First-principles data

GaB2Al3Sb6 (P31m) by PBEsol+D3(BJ) -> calculated band gap 0.0 eV
MgEu (Pm-3m) by DFT-LDA (remark: doubtful) -> density of states within about 0.2 eV of the Fermi energy 0.789 states/eV per atom, spin polarization near the Fermi level 7.55 %
ordered Mg0.25Zn0.75O (I-42m) by DFT (PBE) (remark: without LO-TO splitting) -> maximum zone-center phonon frequency (no LO-TO splitting) 520 cm^-1
rock-salt tin monophosphide, +4.5% uniaxial deformation along [001], cell otherwise fixed by PET-MAD-S 1.6 (machine-learned potential) -> lowest zone-center optical phonon frequency (negative if imaginary) -155.4 cm^-1
EuSm2S4 (I-42d) by PBE+U -> heat of formation -2.4 eV atom⁻¹
Al4NPAs2 (R3m) by PET-OMat-S (machine-learned potential) -> C44 34.44 GPa
Sn2CGe (P3m1) by DFT (PBE) -> average volume per atom 22 Å^3/atom
YLuSi2O7 (C2), at 6 GPa by DFT (PBEsol) -> average volume per atom 12 Å^3/atom